Computed values

Calculations on Na3AuO2 (space group P42/mnm) with DFT (r2SCAN) yield a modulus of rigidity of 17.1 GPa, a modulus of elasticity in tension of 45.6 GPa, a Poisson's ratio (μ) of 0.33, a mass density of 4.65 g/cm³, a bulk modulus of elasticity of 44.3 GPa and a universal anisotropy of 2.5.
With r²SCAN shifted to the HSE06 gap, we obtain for orthorhombic Cu2SrGeS4 (space group No. 31) a refractive index at 589 nm for light polarized along a of 2.67, a refractive index at 589 nm for light polarized along b of 2.64 and a refractive index at 589 nm for light polarized along c of 2.73.